Simulation summary

* hcp Fe (P63/mmc), Sn_Fe center, site fraction 1/36: r²SCAN (remark: doubtful: the cells may be in different spin or electronic states, so their differences needn't come from the stated change) energy of substitution -16.8 eV
* triclinic GaAl4BP6 (P1), Cd_Al center (site 2 of 4), site fraction 1/8: MS-B86bl (remark: doubtful: it includes the strain energy of another functional's geometry) energy of substitution 2.2 eV
* rhombohedral Pb2AsI (R3m), Sn_As center, site fraction 1/7: PBEsol energy of substitution 0.7 eV
* orthorhombic Mg3Au2In (Pmc21), Sn_In center, site fraction 1/4: vdW-DF2 (remark: doubtful: it includes the strain energy of another functional's geometry) energy of substitution 0.1 eV
* cubic Cs2ThCl6 (Fm-3m), Rb_Cs center, site fraction 1/8: PBEsol energy of substitution 0.3 eV
* LaAlGeO5 (C2/c), F substituting for O (3-fold site), 1 in 20: r2SCAN-L (remark: doubtful: it includes the strain energy of another functional's geometry) energy of substitution 1.2 eV
* trigonal SnGe11 (P31m), Si_Ge center (site 3 of 5), site fraction 1/66: HSE06 energy of substitution 0.0 eV
* monoclinic CoNi7Ge4 (Pm), Ag_Ni center (site 2 of 7), site fraction 1/14: r²SCAN energy of substitution 1.8 eV
* tetragonal RuIr2NiAl4 (P4mm), Ag_Ir center (14-fold site), site fraction 1/8: r²SCAN energy of substitution 2.6 eV
* hexagonal CrN2 (P63/mmc), W_Cr center, site fraction 1/18: r²SCAN energy of substitution 0.4 eV
* cubic Y3Ni6Al2 (Im-3m), Zn_Al center, site fraction 1/8: r²SCAN energy of substitution 0.6 eV
* monoclinic HfSn3S5Se3 (Cm), Br_Se center (site 2 of 3), site fraction 1/6: r2SCAN+rVV10+SOC (remark: doubtful: it includes the strain energy of another functional's geometry) energy of substitution -0.5 eV
* TiFeIrGa (F-43m), Pt substituting for Ir, 1 in 8: r²SCAN (remark: doubtful) energy of substitution 0.4 eV
* Sn3S5Se, Bi_S center (site 2 of 2) in a sheet, site fraction 1/20: PBEsol energy of substitution 2.2 eV
* tetragonal Al (I4/mmm), Be_Al center, site fraction 1/36: PBEsol energy of substitution 0.7 eV
* rhombohedral SnB2TiO6 (R-3), Hf_Ti center, site fraction 1/4: r²SCAN energy of substitution -1.3 eV
* tetragonal Ru2Al3 (I4/mmm), Ag_Al center (next to 6 Al and 8 Ru), site fraction 1/15: optB88-vdW (remark: doubtful: it includes the strain energy of another functional's geometry) energy of substitution 2.8 eV
* triclinic SnGe2Si4 (P1), Tl_Sn center (next to 1 Ge, 1 Si and 2 Sn), site fraction 1/4: PBEsol energy of substitution 0.4 eV
* rhombohedral CoPtGe4 (R-3m), Ga_Pt center, site fraction 1/4: HSE06 (remark: doubtful: it includes the strain energy of another functional's geometry) energy of substitution 2.2 eV
* orthorhombic AgPS (Pnma), Te_S center, site fraction 1/8: PBEsol energy of substitution 0.8 eV
* rock-salt SnTe, Fe_Sn center, site fraction 1/16: PBEsol energy of substitution 1.9 eV
* cubic Lu2Sn2O7 (Fd-3m), Ca_Lu center, site fraction 1/8: r2SCAN+D3(BJ)-ATM (remark: doubtful: it includes the strain energy of another functional's geometry) energy of substitution 3.8 eV
* tetragonal Pt2Si (I4/mmm), Nb_Si center, site fraction 1/8: r²SCAN energy of substitution 1.8 eV
* trigonal MoVSn2S8 (P3m1), Br_S center (site 2 of 8), site fraction 1/32: HSE06+D3(BJ) energy of substitution -0.3 eV
* cubic Ni2GeO4 (Fd-3m), Br_O center, site fraction 1/16: r²SCAN energy of substitution 5.1 eV
* monoclinic V5S8 (C2/m), Cl_V center (site 3 of 3), site fraction 1/10: MACE-MPA-0 (machine-learned potential) energy of substitution 4.6 eV
* trigonal TiCoSi (P31m), Rh_Ti center, site fraction 1/9: HSE06 energy of substitution 0.4 eV
* orthorhombic Ca2CoC2N2 (Ibam), Al_Co center, site fraction 1/4: r²SCAN energy of substitution 1.8 eV
* Ba3Ru2NiO9 (P-3m1), Ir substituting for Ru, 1 in 4: r²SCAN (remark: not the ground state; doubtful) energy of substitution 1.7 eV
* cubic ZrIrNiAl (F-43m), Zn_Al center, site fraction 1/8: PBEsol energy of substitution 0.8 eV
* Mg5GaSn (P4/mmm), Zn substituting for Ga, 1 in 8: HSE06 (remark: doubtful: it includes the strain energy of another functional's geometry) energy of substitution 0.4 eV
* tetragonal ordered Fe3Sn0.5Si0.5 (P4/mmm), Ge_Sn center, site fraction 1/4: r²SCAN (remark: doubtful: it includes the strain energy of another functional's geometry) energy of substitution -0.6 eV